Calculated properties

r²SCAN predicts that InCd2KSe4 in No. 121 (+3% biaxial strain in the (001) plane) has an a-axis lattice constant of 7.107 angstrom, a length of lattice vector c of 9.512 angstrom, a ρ of 4.803 g/cm^3, an average distance from each atom to its closest neighbor of 2.689 angstrom, a minimum first-shell distance around In of 2.578 angstrom and a distance from indium to the furthest atom in its first coordination sphere of 2.578 angstrom.